First-principles data

MACE-MPA-0 (machine-learned potential) predicts that monoclinic LuYO3 (space group Cm) has a formation enthalpy of -3.7 eV per atom.
PBEsol predicts that tetragonal Nb2TaCN2 (space group I4mm) has an electronic density of states near the Fermi level (within about 0.4 eV) of 0.419 states/eV per atom.